With rev-vdW-DF2, we obtain for the fragmentation of adsorbed Ta(CH3)2Cl into Ta(CH3)Cl and CH3 adspecies on Al-terminated Al3Ta(110) (remark: the saddle is mainly another motion than the bond's breaking) a Ta-C distance in the transition state (breaking bond) of 3.98 Å, a magnitude of the transition state's imaginary frequency (rigid slab) of 38 cm-1, a net Bader charge on the adsorbate in the transition state of -1.30 e and a zero-point correction to the forward barrier of -0.03 eV.